compound	functional	z(Si) − z(top atoms of clean surface) [Å]	Si off-centering distance [Å]	nearest Si–Cu separation [Å]	AIM atomic charge q_Si [e]	largest atomic displacement in the host lattice [Å]
substitutional Si at a site 1.2 Å below the Cu(110) surface	rev-vdW-DF2	-1.04	0.12	2.43	0.17	0.05